Calculated properties

Compound & Symmetry & Case & Method & Remark & Result \\
\hline
amorphous In-Ga oxide (In:Ga = 3:1) & - & In atom (bonded to 6 O; 3.77 Å from the defect) at interstitial H (charge -1; as H on metal; nearest metals Ga at 1.7 Å, In at 2.3 Å, Ga at 2.9 Å, Ga at 3.2 Å and In at 3.3 Å) & r²SCAN & such values missed their lab check, which had only other elements; a learned potential made the glass; usually not the lowest form at this charge & nuclear quadrupole interaction constant C_Q(¹¹⁵In) 191 MHz; EFG asymmetry parameter η 0.78 \\
ZrSi2 & Cmcm & Ir migration by the vacancy mechanism, on Zr's site, paired with a vacancy of Zr, axes c < a < b & PBEsol on r2SCAN geometries & not checked against measurements; an upper bound; activation energies built on it missed their lab check & diffusion barrier along [100] 3.76 eV; upper estimate of the hopping barrier for two-dimensional migration within the (010) plane 4.03 eV; energy of the highest solute–vacancy exchange transition state above the lowest-energy solute–vacancy pair 1.98 eV \\
W on Ga's site near the interface of amorphous HfO2 on amorphous InGaZnO4 & - & 1.4 Å into the amorphous InGaZnO4 from interface 1 & HISS & one site in one model; one charge is only metastable; the glass itself may hold the carrier & (+1/0) charge transition level above the VBM of amorphous InGaZnO4 4.03 eV \\
a-InGaZnO (In:Ga:Zn = 1:2:1) & - & Ga atom (bonded to 5 O; to 6 O without the defect; 2.36 Å from the defect) at an O vacancy holding two H (charge +2; as one H on metal and a hydroxyl; the missing O was bonded to 2 Ga and 1 Zn; nearest metals Ga at 1.7 Å, Zn at 2.1 Å, Ga at 2.9 Å, Ga at 3.1 Å and Zn at 3.3 Å) & r²SCAN & such values missed their lab check; a learned potential made the glass; includes a lasting rearrangement of the glass & nuclear quadrupole coupling constant C_Q of ⁷¹Ga 8.3 MHz; EFG asymmetry parameter η 0.43 \\
gaseous AlCl2 & - & name: aluminium dichloride & G0W0@ωB97X-D3(BJ)//ωB97X-D3(BJ) & not checked against measurements & binding energy of occupied level 7 counted down from the HOMO, degenerate levels counted once 15.0 eV; binding energy of occupied level 8 counted down from the HOMO, degenerate levels counted once 15.4 eV; binding energy of occupied level 9 counted down from the HOMO, degenerate levels counted once 25.2 eV \\
the reaction O2* → 2 O* on Ru(0001) precovered with 5.9 CO per nm² & - & 1.02 nm² cell & RPBE//rev-vdW-DF2 & not checked against measurements; an adsorbed state may be short-lived & reaction energy at infinite separation of the adsorbed species -3.36 eV \\
amorphous HfO2 with 6.7 OH per nm² & - & C atom (in a molecule with no bond to the surface; bonded to H, C and S; one of 2 alike) of intact adsorbed thiophene, coverage 0.84 per nm² & r2SCAN+rVV10 & one small patch, and a learned potential made the glass & interatomic distance between bonded C and H atoms 1.08 angstrom; d_C-C 1.37 angstrom; interatomic distance between bonded C and S atoms 1.71 angstrom; z coordinate relative to the highest non-hydrogen atom of the slab without adsorbate -0.8 angstrom \\
interstitial oxygen near the interface between amorphous Al2O3 and the underlying amorphous InGaZnO4 & - & 4.4 Å inside a-InGaZnO4 from interface 1, coordinated by 2 O (q = +2) or by 2 Ga and 1 Zn (q = -2) & HISS & one site in one model; includes a wider rearrangement of the stack; the defect moves or rebonds away from this site; its depth differs with its charge; the same calculation in HSE06 missed its lab check & defect effective U parameter centered on charge state +1 -0.17 eV \\
gaseous SiCl2(C2H4) & - & name: dichloro(ethylene)silicon & G0W0@ωB97X-D3(BJ)//ωB97X-D3(BJ) & - & binding energy of occupied level 7 counted down from the HOMO, degenerate levels counted once 13.5 eV; binding energy of occupied level 8 counted down from the HOMO, degenerate levels counted once 14.2 eV; binding energy of occupied level 9 counted down from the HOMO, degenerate levels counted once 15.3 eV; binding energy of occupied level 10 counted down from the HOMO, degenerate levels counted once 16.2 eV; binding energy of occupied level 11 counted down from the HOMO, degenerate levels counted once 17.4 eV \\
Rh(111) surface step HCOOH(a) → CHOH(a) + O(a) (1.9 MeCp/nm² preadsorbed) & - & surface cell area 1.57 nm² & RPBE//rev-vdW-DF2 & - & reverse activation barrier from the separately adsorbed products 0.77 eV; apparent activation barrier, referenced to the gas-phase reactant 1.28 eV \\
reaction H2* → 2 H* on Mo(110) precovered with 1.7 PhMe per nm² & - & surface cell area 1.75 nm² & rev-vdW-DF2 & this method missed its lab check on clean surfaces' barriers; the search may have missed a lower arrangement of the layer & activation energy from the adsorbed reactant 0.03 eV; reverse activation barrier from the separately adsorbed products 1.13 eV; apparent activation barrier, referenced to the gas-phase reactant -0.32 eV \\
the reaction AlH(CH3)2* → Al(CH3)2* + H* on Al-terminated Al3Ti(110) precovered with 6.4 I per nm² & - & 1.4 nm² cell & harmonic transition-state theory on r2SCAN+rVV10//rev-vdW-DF2 & the same calculation in rev-vdW-DF2 missed its lab check on clean surfaces' barriers; the layer has a lower arrangement that the search missed; the barrier may be far too high, as the path may not begin at the reactant's lowest pose; counts from the reactant's rearranged layer; the top may be too high, as its layer is in a higher form than the reactant's; any barrier to entering the layer is left out & log10 of the reactive sticking probability at 300 °C, assuming no blocking by the layer 0.0 \\
the aqueous reaction HF + GeF2(OH)(SiH3) → GeF3(OH) + SiH4 & - & undissociated molecules at 1 mol/L in pure water, no explicit solvent & r2SCAN-D4/SMD//B3LYP-D4 & checked against only a few measurements; the continuum hydrates HF too weakly & G(products) − G(reactants) at 25 °C -16.9 kJ mol⁻¹ \\
Ag atom inserted into amorphous GeSe2 & - & charge state +1, averaged over the lowest-energy site in each cell & r²SCAN & a learned potential made the glass; the guest binds to a flaw of the glass in some cells & Bader charge on the Ag atom 0.34 e; total magnetisation 0.0 μB \\
a-InGaZnO4 (6.9 OH/nm²) & - & reaction OH* + AcOH → OAc* + H2O (surface group's replacement), 1.16 nm² supercell & HSE06-D3(BJ)//r2SCAN+rVV10 & one patch of a glass that a learned potential made & slab LUMO energy relative to vacuum after the reaction step (any gaseous product removed) -3.48 eV \\
TiSi2 & Fddd & free-standing 2.98 nm thick (001) film, with a the shortest axis and c the longest, 14 atomic layers, with 5.1 F atoms/nm² adsorbed in an ordered layer on the top face & RPBE on rescaled r2SCAN geometries & - & N(EF) per atom of the conductor 0.420 states/(eV atom) \\
the reaction Ni(CH2CHCH2)2* → Ni(CH2CHCH2)* + CH2CHCH2* on Ni-terminated δ-Ni2Si(100) (axes b < a < c) precovered with 7.6 H per nm² & - & 1.05 nm² cell & RPBE//rev-vdW-DF2 & - & activation energy from the adsorbed reactant 0.04 eV; apparent activation barrier, referenced to the gas-phase reactant -0.67 eV \\
Be atom occupying an Ni site in amorphous Ni50Ta50 & - & site-averaged & r²SCAN & this method missed its lab check; a learned potential made the glass; only 2 sites gave a value; sites were chosen for an easy hop of the host's atom & ΔQ relative to Ni self-diffusion (ΔEm − Eb, vacancy mechanism, Eb > 0 for attraction) 0.31 eV \\
gas-phase ligand exchange Rh(EtCp)(cod) + AlCl3 → Rh(cod)Cl + Al(EtCp)Cl2 & - & cod: 1,5-cyclooctadiene & ωB97M-V//ωB97X-D3(BJ) & not checked against measurements & 298 K reaction enthalpy 129.9 kJ mol⁻¹; reaction free energy ΔG at 100 °C and 1 bar 118.0 kJ mol⁻¹; reaction free energy ΔG at 200 °C and 1 bar 114.8 kJ mol⁻¹; reaction free energy ΔG at 300 °C and 1 bar 111.5 kJ mol⁻¹; reaction free energy ΔG at 400 °C and 1 bar 108.3 kJ mol⁻¹ \\
COOH on the hfac-covered Ir(111) surface (1.9 hfac nm⁻²) & - & 1.61 nm² cell, hfac: hexafluoroacetylacetonate & optB88-vdW//rev-vdW-DF2 & the same calculation in rev-vdW-DF2 missed its lab check on clean surfaces; the clean surface's cell may differ in width & adsorption energy difference from the bare surface (positive if weaker) 0.11 eV \\
near-interfacial oxygen vacancy in the Al2SiO5/GaN(0001) system & - & GaN(000-1) N-face/amorphous Al2SiO5, interface 2, 1.5 Å into the Al2SiO5, site with 2 Al + 1 Si nearest neighbours & TASK & one site in one model; shallow levels aren't counted; the defect moves or rebonds away from this site; its rebonding leaves an atom further out short of a bond; a lower structure may be missing & equilibrium charge state with EF = E_VBM of GaN 2 e; stable charge state at the CBM of GaN 0.00 e \\
reaction NiCp(NO)* → Ni(Cp)* + NO* on Al/Ni-terminated NiAl(110) precovered with 3.0 (Cp) per nm² & - & surface cell area 1.64 nm² & harmonic transition-state theory on rev-vdW-DF2 & this method missed its lab check on clean surfaces' barriers; any barrier to entering the layer is left out; may be too fast, as any rise to the separated fragments isn't counted & log10 of the reactive sticking probability at 300 °C, assuming no blocking by the layer -0.1 \\
hydroxylated bixbyite Y2O3(111), with 3.1 bridging OH per nm² & - & etch step *Y + *OH + HF(g) + H2O(g) → *Y-F + H2O(g) + H2O(g) (HF turning OH into H2O, with H2O as the proton's relay), 1.94 nm² surface cell & r2SCAN+rVV10 & not checked against measurements & total binding energy of the two co-adsorbed molecules before reaction (negative if bound) -1.56 eV; energy change of reaction, separated reactants to products after desorption -0.64 eV; energy of reaction from the isolated reactants to the adsorbed products, without desorption -2.50 eV; E_des,total (both gaseous products) 1.86 eV \\
gaseous S(NEt2)2 & - & name: bis(diethylamido)sulfur & binary-encounter-Bethe (BEB) theory on Hartree-Fock orbitals with an ωB97M-V threshold & this method missed its lab check & maximum total electron ionization cross section σ_max 29.0 Å² \\
bare W(110) & - & ordered monolayer of the thiol C8H18S (R-SH → RS* + ½ H2, R = octyl) & optB88-vdW on rev-vdW-DF2 geometries & not checked against measurements; a small difference, which magnifies errors & differential reaction energy per molecule from 3.54 to 4.04 molecules/nm² (negative = favorable) -2.4 eV \\
AlSb (F-43m) with Si on 1.56% of the Al sites (2.7×10²⁰ cm⁻³) & - & periodic array of neutral dopants, at the undoped r2SCAN+rVV10 lattice, no spin-orbit coupling & LAK on r2SCAN geometries & not checked against measurements; one dopant per cell can't show mixed charge states & number of mobile carriers per dopant in the bands of the host 0.00 \\
near-interface V_Si at Al2O3/4H-SiC(0001) & - & 3.3 Å into the 4H-SiC from interface 1, the Si face, (0001), of 4H-SiC against Al2O3, at a site bonded to 4 C, Fermi level at the VBM of 4H-SiC, against Si & HSE & one site in one model; the defect moves or rebonds away from this site; not checked against measurements & defect formation energy E_f for q = +2 3.90 eV; defect formation energy E_f for q = +1 5.29 eV; defect formation energy E_f for q = 0 7.40 eV \\
HfZrO4 & Cmmm & K on Hf's site & r²SCAN & this charge state isn't settled & shortest K–O bond length, q = +1 2.37 angstrom; off-center displacement of K (charge state +1) 0.48 angstrom; shortest K–O bond length, q = -2 2.31 angstrom; off-center displacement of K (charge state -2) 0.23 angstrom; shortest K–O bond length, q = -3 2.31 angstrom; off-center displacement of K (charge state -3) 0.05 angstrom \\
(001) silicon with HfO2 over an interlayer of SiO2 & - & Si atom (bonded to 4 O at 1.61 to 1.62 Å; 2.6 Å from the defect's centre; 2.7 Å into the amorphous SiO2 from the Si/SiO2 interface at the channel's lower face) at an O vacancy (charge 0; 2.5 Å into the amorphous SiO2 from the Si/SiO2 interface at the channel's lower face) in a stack & HSE & one small model of the interface; atoms move off their sites & q_IAO(Si) in the ground state 1.83 e \\
reaction Cu(hfac)(vtms)* → Cu(CF3C(O)CC(CF3)O)(vtms)* + H* on Al/Cu-terminated θ-CuAl2(101) & - & hfac: hexafluoroacetylacetonate, vtms: vinyltrimethylsilane, SiC5H12 & harmonic transition-state theory on r2SCAN+rVV10//rev-vdW-DF2 & the same calculation in rev-vdW-DF2 missed its lab check on barriers; a much lower path may exist & log10 of the rate constant of the forward reaction in s⁻¹ at 200 °C -6.1; log10 of the rate constant of the forward reaction in s⁻¹ at 300 °C -2.6; log10 of the rate constant of the forward reaction in s⁻¹ at 400 °C -0.2; log10 γ at 300 °C, γ = reaction probability per gas-surface collision -0.2 \\
bare Pt(111) & - & reaction Hf(NMe2)4 → Hf(NMe2)3* + NMe2* (dissociative adsorption), 1.07 nm² cell & r2SCAN+rVV10 & this method missed its lab check on barriers; a higher saddle may lie on the way; crowded by its periodic images; its electronic state is in doubt; the saddle covers only a later part of the step; the saddle covers only part of the step & reverse barrier 0.06 eV \\
isolated Ga adatom on clean β-Si3N4(0001) & - & - & r2SCAN+rVV10 & the surface is metastable, as it has a lower form & shortest distance to an N atom at the transition state of the lowest-barrier hop 2.11 angstrom; transition-state height above the clean surface's topmost atom, for the lowest-barrier hop 1.11 angstrom; q_Bader(TS), lowest-barrier hop 0.63 e; size of the adatom's Hirshfeld spin moment at the activated state of the easiest hop 0.11 μB \\